Computed values

formula	space group	system	theory	density of states within about 0.2 eV of the Fermi energy [states/eV per atom]	spin polarization near the Fermi level [%]	maximum atom-resolved spin moment [Bohr magnetons]
orthorhombic U2TlSe6	Immm, No. 71	+1.2% isotropic strain within the (001) plane	DFT (LDA)	1.715	92.52	1.681